reaction TiCpCl3* + SiI3* → TiCpCl2* + SiClI3* on Si-terminated C49-TiSi2(021) (axes a < c < b); optB88-vdW//rev-vdW-DF2 (remark: this method puts whole depositions too far uphill; an adsorbed state has a lower form, perhaps behind a barrier; the surface itself rearranges; an adsorbate has partly split); energy of reaction with all species adsorbed separately -0.41 eV
reconstructed amorphous InGaZnO4 with OH, then OH replaced by Br at 6.9 per nm², recoil ejection of ZnBr from the surface, kick along the outward normal to the group ZnBr as a whole with ligands that it shared with its neighbours, which has 2 Zn-O, 1 Zn-Br, 1 Br-In and 1 Br-Zn bonds to the surface and whose Zn lies 1.66 Å below the highest atom, 1.16 nm² cell at 0 K, one trajectory after a recoil of 4.775 eV, the departing fragment being the kicked atoms with any ligands that hung on them, less any that have broken away; r²SCAN molecular dynamics (remark: may be off, as the trajectory didn't conserve energy well; a learned potential made the glass); out-of-plane kinetic energy of the departing fragment at 584.03 fs 0.47 eV; out-of-plane kinetic energy of the departing fragment at 638.02 fs 0.65 eV